First-principles data

Within PBEsol+DMFT, V4NiZn [P4/mmm] is found to have a largest persistent d-electron local moment in the paramagnet of 0.292 μ_B, a largest unscreened (instantaneous) d-shell local moment of 1.928 μ_B and a ratio of the quasiparticle effective mass to the band mass of 1.342.